Computed values

When interstitial lithium complexed with a copper-for-zinc substitution (Liᵢ–Cu(Zn)) in wurtzite ZnO (No. 186) (spin-1/2 center with charge +1 and roughly C1 symmetry) is calculated with PBEsol on HSE06 geometries, the combined contribution of all copper atoms to the net spin magnetisation is 0.54 electrons, the combined contribution of all lithium atoms to the net spin magnetisation is 0.00 electrons, the combined contribution of all oxygen atoms to the net spin magnetisation is 0.41 electrons and the combined contribution of all zinc atoms to the net spin magnetisation is 0.06 electrons.
When interstitial copper complexed with a zirconium-for-silicon substitution (Cuᵢ–Zr(Si)) in low quartz (SiO₂) (spin-1/2 center with charge +2 and roughly C1 symmetry) is calculated with HSE, the combined contribution of all copper atoms to the net spin magnetisation is 0.78 electrons, the combined contribution of all oxygen atoms to the net spin magnetisation is 0.22 electrons, the combined contribution of all silicon atoms to the net spin magnetisation is 0.00 electrons and the combined contribution of all zirconium atoms to the net spin magnetisation is 0.00 electrons.